First-principles data

[DFT-r2SCAN] a-InZnO (In:Zn = 2:1), O atom (bonded to 4 Zn; 2.40 Å from the defect) at interstitial H (charge +1; as a hydroxyl; nearest metals Zn at 2.4 Å, In at 2.5 Å, Zn at 2.5 Å, In at 2.9 Å and Zn at 3.1 Å) (remark: such values missed their lab check; a learned potential made the glass): quadrupole coupling C_Q of ¹⁷O = 2.55 MHz, field-gradient asymmetry η = 0.81